First-principles data

When interstitial H near the SiO2/4H-SiC interfaces on both polar faces (1.6 Å into the amorphous SiO2 from interface 1, the Si face, (0001), of 4H-SiC against SiO2, bonded to 1 O at charge +1, bonded to 1 Si at charge -1) is calculated with r2SCAN (remark: one site in one model; shallow levels aren't counted; its depth differs with its charge), the equilibrium charge state for E_F = E_VBM of 4H-SiC is 1 e and the q(E_F = E_C), 4H-SiC is -1 e.